ZnSe (F-43m), 30° Shockley partial, Burgers vector 1/6⟨112⟩, line along ⟨110⟩, glide plane (111), core structure: glide set, unreconstructed, dipole array with cores 19 Å apart by r2SCAN (remark: the same calculation in HSE06 missed its lab check) => energy of the highest occupied state above the bulk valence band maximum, taken over both cores, for a bulk band gap of 1.88 eV 0.74 eV, lowest empty electronic level of the two cores, referenced to the bulk E_v (E_g,bulk = 1.88 eV) 1.78 eV
ZnTe (F-43m), full screw dislocation, b = 1/2⟨110⟩, line direction ⟨110⟩, lowest-energy core found, periodic dislocation dipole, core separation 21 Å by HSE06 on r2SCAN geometries (remark: this method missed its lab check) => topmost filled level measured from the top of the bulk valence band, at a bulk gap of 2.24 eV 0.13 eV, lowest unoccupied level relative to the bulk VBM (bulk band gap 2.24 eV) 2.12 eV
AlN (P63mc), perfect screw dislocation on the (0001) basal plane, Burgers vector 1/3⟨11-20⟩, line along ⟨11-20⟩, core structure: glide set, reconstructed with a double period, dipole array with cores 15 Å apart by dielectric-dependent r2SCAN hybrid on r2SCAN geometries (remark: the same calculation in HSE06 missed its lab check) => topmost filled level measured from the top of the bulk valence band, at a bulk gap of 6.64 eV 2.18 eV, lowest unoccupied level relative to the bulk VBM (bulk band gap 6.64 eV) 6.09 eV
AlAs (F-43m), Lomer edge dislocation, Burgers vector 1/2⟨110⟩, line along ⟨110⟩, glide plane (001), core structure: 5/7 ring, dipole array with cores 20 Å apart by dielectric-dependent r2SCAN hybrid on r2SCAN geometries (remark: the same calculation in HSE06 missed its lab check; the crystal between the cell's cores is strongly sheared) => energy of the highest occupied state above the bulk valence band maximum, taken over both cores, for a bulk band gap of 2.35 eV 0.67 eV, lowest empty electronic level of the two cores, referenced to the bulk E_v (E_g,bulk = 2.35 eV) 2.08 eV